Computed values

According to rev-vdW-DF2, the reaction Ti(CH3CH(CH3)O)2* + H* → Ti(CH3CH(CH3)O)* + CH3CH(CH3)OH* on Si-terminated C49-TiSi2(021) (axes a < c < b) (remark: this method missed its lab check; the surface itself rearranges; only an estimate, as no saddle converged) has an E_TS − E_IS, with the reactants adsorbed separately as the initial state of 1.60 eV.